[CCSD(T)//ωB97X-D3(BJ)] gas-phase dissociation GaHMe → GaH + CH3 (remark: not checked against measurements): bond dissociation energy at 0 K = 1.42 eV
[PBEsol] ZrO2 with molybdenum on 6.25% of its cation sites and charge-compensating vacancies on 3.12% of its cation sites, in the polar orthorhombic Pca2_1 phase, stress-free, one quasi-random Zr29Mo2O64 cell (remark: not checked against measurements): Hill-averaged bulk modulus = 166 GPa, isotropic aggregate shear modulus, (G_V + G_R)/2 = 90 GPa
[r²SCAN on r²SCAN+rVV10 geometries] a free-standing (010) film of 6 cation layers cut from polar orthorhombic (Pca21) Hf0.5Zr0.5O2, polar axis c, Hf and Zr in alternate planes, with 2 HCl taken up on each face per 27 Å² cell (remark: not checked against measurements; sensitive to the arrangement of H): vacuum-level difference ΔE_vac between the two sides (absolute value) = 0.01 eV
[rev-vdW-DF2] SiClCH3 adsorbed on Ni-terminated δ-Ni2Si(100) (axes b < a < c) (remark: some starts fell apart, so it may be short-lived): closest Si(ads)–Ni(surf) contact = 2.22 angstrom, closest Cl(ads)–Ni(surf) contact = 2.31 angstrom, intra-adsorbate C–H bond length = 1.10 angstrom, intra-adsorbate C–Si bond length = 1.88 angstrom, intra-adsorbate Si–Cl bond length = 2.23 angstrom
[r²SCAN-D4/SMD//B3LYP-D4] the aqueous cleavage of the Si-O bond of Si(OSiH3)2(CH3)-OSiH3 (a cluster model of a low-k organosilicate) by HF with H3PO4, 3 further explicit waters, etchant at 1 mol/L, its parts already together, associative path (remark: this method missed its lab check; the change with temperature is unreliable): log10(k_Eyring/s⁻¹) per bond at 80 °C with 1 mol/L pre-associated etchant = 0.3, log10(k_Eyring/s⁻¹) per bond at 160 °C with 1 mol/L pre-associated etchant = 0.7
[LDA + Kubo-Greenwood on PBEsol geometries] cubic OsAl (Pm-3m, #221), random distribution of osmium vacancies, 6.1 per 100 lattice sites, or 12% of the Os sites, atoms at rest, averaged over directions (remark: not checked against measurements; spin-orbit coupling, which is left out, would probably raise it): residual (zero-temperature) resistivity = 47.0 μΩ-cm, residual resistivity per unit defect concentration = 7.7 μΩ cm per % of sites
[r2SCAN] zinc-blende AlAs (F-43m), Ba on Al's site: shortest Ba–As bond length, q = +1 = 2.94 angstrom, Ba displacement from the ideal lattice site, charge state +1 = 1.11 angstrom, shortest Ba–As bond length, q = 0 = 2.90 angstrom, Ba displacement from the ideal lattice site, charge state 0 = 0.97 angstrom, shortest Ba–As bond length, q = -1 = 2.93 angstrom, Ba displacement from the ideal lattice site, charge state -1 = 0.81 angstrom
[r²SCAN-D4//ωB97X-D3(BJ)] polar dissociation of an isolated ZrCl2(OH)2 molecule to ZrCl(OH)2⁺ and Cl⁻ by electron impact (remark: not checked against measurements): thermochemical threshold E_th(0 K) = 8.34 eV
[LAK on r²SCAN geometries] amorphous indium gallium zinc oxide with an atomic ratio of In:Ga:Zn = 1:2:1, O atom (bonded to 1 In, 1 Ga and 1 Zn; 3.60 Å from the defect) at an O vacancy (charge +2; the missing O was bonded to 2 Ga and 1 Zn; nearest metals Zn at 2.2 Å, Ga at 2.3 Å, Ga at 2.3 Å, Ga at 3.0 Å and Ga at 3.2 Å) (remark: such values missed their lab check; a learned potential made the glass): electric quadrupole coupling constant C_Q of the O-17 nucleus = 3.98 MHz
[PBE0-D3(BJ)/SMD//B3LYP-D4] wet chemical oxidation of the Si-Si bond in silicon (cluster model SiH2(SiH3)-SiH3) by aqueous HO2⁻, 3 further explicit waters, etchant at 1 mol/L, multistep oxidation (remark: this method missed its lab check): Gibbs free energy barrier at 25 °C (largest rise from the reactants or any preceding minimum) = 42.9 kJ/mol, base-10 logarithm of the per-bond Eyring rate in s⁻¹ at 25 °C and an etchant concentration of 1 mol L⁻¹ = 5.3
[optB88-vdW//PBE0-D3(BJ)] gas-phase reaction Sc2Cl6 → 2 ScCl3 (remark: not checked against measurements): enthalpy change of dissociation at 298 K = 193.1 kJ/mol
[r2SCAN] am-InGaZnO4, O atom (bonded to 1 Ga and 2 Zn; 3.16 Å from the defect) at interstitial H (charge +1; as a hydroxyl; nearest metals Ga at 2.4 Å, Zn at 2.6 Å, Ga at 2.6 Å, Ga at 3.1 Å and Zn at 3.1 Å) (remark: not checked against measurements; a learned potential made the glass; without the cell's charged background, about 0.2 eV higher per unit of positive charge; with the core hole its sign may differ): initial-state oxygen 1s core-electron binding energy minus its mean value in the film without defects = -0.32 eV, initial-state ΔBE(O 1s) vs. the same atom without the defect = 0.06 eV
[HSE06] Si, C_i–B_Si center, charge 0, spin 1/2, about C2v symmetry, nucleus: Si with 4 Si at 2.34 to 2.36 Å, 4.55 Å from the atom with the most spin, mean of 4 alike: Voronoi spin population of the atom = 0.012 electrons, site-projected net spin of p character (PAW sphere) = 0.003 electrons, integrated d spin density inside the atomic PAW sphere = 0.001 electrons
[scalar-relativistic r²SCAN] free pair of neutral iron and iridium atoms, lowest electronic state found, classical scattering by the repulsive part of the potential, Ir striking Fe at rest, by laboratory energy (remark: not checked against measurements): S_n at 444 eV = 620 eV Å², S_n at 1333 eV = 1240 eV Å², S_n at 4442 eV = 2430 eV Å², S_n at 13326 eV = 4080 eV Å²
[transition-state theory on optB88-vdW//r²SCAN+rVV10] OH-terminated amorphous Al2O3 (7.2 OH nm⁻²), reaction [C5H9O2]* + Mo(CO)6 → [C5H9O2]Mo(CO)5* + CO at a full inhibitor layer of pivalic acid (bound by tBuCOOH + OH* → C5H9O2* + H2O; 3.6 per nm²), 1.11 nm² cell, gas at 10 Pa (remark: not checked against measurements; one patch of a glass that a learned potential made; the slab has a lower form; with estimated vibrations): activation energy of the reaction from the adsorbed state, from the local Arrhenius slope at 250 °C = 1.78 eV, decadic logarithm of the rate coefficient in s⁻¹ for reaction out of the adsorbed state at 250 °C = -4.8, log10 of the reverse rate constant in s⁻¹ at 250 °C = 8.9, log10 of the probability of reaction per gas-surface collision at 250 °C = -17.6
[harmonic transition-state theory on r²SCAN+rVV10//rev-vdW-DF2] dissociation of adsorbed SiHCl into adsorbed SiCl and H on Mo/Si-terminated tetragonal MoSi2(110) (remark: the same calculation in rev-vdW-DF2 missed its lab check on barriers; the path may rise further; the barrier may be far too high, as the path may not begin at the reactant's lowest pose; only an estimate, as no saddle converged): log10 of the forward rate coefficient in s⁻¹ at 200 °C = 6.8, log10 of the forward rate coefficient in s⁻¹ at 300 °C = 8.0, log10 of the forward rate coefficient in s⁻¹ at 400 °C = 8.8, log10 of the backward rate constant in site⁻¹ s⁻¹ at 300 °C and unit coverages = 8.0